DFT results

With r2SCAN+rVV10, we obtain for VNbS₄ [Cmm2] a Vzz(Nb) of -9.51 ×10²¹ V/m², a niobium electric field gradient (EFG) asymmetry parameter of 0.21, an abs(CQ) for Nb of 73.6 MHz, a highest nuclear quadrupole resonance frequency of niobium of 12.2 MHz, a Vzz(V) of -4.85 ×10²¹ V/m² and a vanadium electric field gradient (EFG) asymmetry parameter of 0.61.
Calculations on Ga₂Co₇Sc₃ [R-3m] with r2SCAN yield a Vzz(Ga) of -8.26 ×10²¹ V/m², a gallium electric field gradient (EFG) asymmetry parameter of 0.00, an abs(CQ) for Ga of 34.2 MHz and a highest nuclear quadrupole resonance frequency of gallium of 17.1 MHz.
With r2SCAN, we obtain for Ga₂Cu₂Ca [P4/nmm] a Vzz(Ca) of 0.72 ×10²¹ V/m², a calcium electric field gradient (EFG) asymmetry parameter of 0.00, an abs(CQ) for Ca of 0.707 MHz and a highest nuclear quadrupole resonance frequency of calcium of 0.152 MHz.
Calculations on CoNi2 [Cmcm] with r2SCAN yield a Vzz(Co) of -2.94 ×10²¹ V/m², a cobalt electric field gradient (EFG) asymmetry parameter of 0.14, an abs(CQ) for Co of 29.9 MHz and a highest nuclear quadrupole resonance frequency of cobalt of 6.40 MHz.
Calculations on Na2UB2O7 [C2/c] with r2SCAN yield a Vzz(B) of 3.08 ×10²¹ V/m², a boron electric field gradient (EFG) asymmetry parameter of 0.29, an abs(CQ) for B of 3.02 MHz and a highest nuclear quadrupole resonance frequency of boron of 1.53 MHz.
With r2SCAN+rVV10, we obtain for HgCaCsBr₅ [C2/c] a Vzz(Cs) of 5.77 ×10²¹ V/m², a cesium electric field gradient (EFG) asymmetry parameter of 0.36, an abs(CQ) for Cs of 0.478 MHz, a highest nuclear quadrupole resonance frequency of cesium of 0.101 MHz, a Vzz(Ca) of -2.39 ×10²¹ V/m² and a calcium electric field gradient (EFG) asymmetry parameter of 0.33.
With r2SCAN, we obtain for Y2Nb3Si4 [P41212] a Vzz(Y) of 3.19 ×10²¹ V/m² and an yttrium electric field gradient (EFG) asymmetry parameter of 0.85.
Calculations on PdBaP₂ [Amm2] with r2SCAN+rVV10 yield a Vzz(Ba) of -1.49 ×10²¹ V/m², a barium electric field gradient (EFG) asymmetry parameter of 0.51, an abs(CQ) for Ba of 8.51 MHz, a highest nuclear quadrupole resonance frequency of barium of 4.43 MHz, a Vzz(P) of -4.77 ×10²¹ V/m² and a phosphorus electric field gradient (EFG) asymmetry parameter of 0.64.